[GGA-PBE] Ba2SnPbO6 (I4/mmm): volume = 16 Å³/atom
[LAK] CdMnTe2 (P3m1), at 1.5 GPa: magnetic moment = 1.2 μB/atom
[r²SCAN] BST50 (Fm-3m), +1% uniaxial strain along [110], other dimensions held: electron effective mass = 0.63 m_e
[EAM (force field)] W5Mo (Cmmm), -1% uniaxial strain along [100]: volume = 16 Å³/atom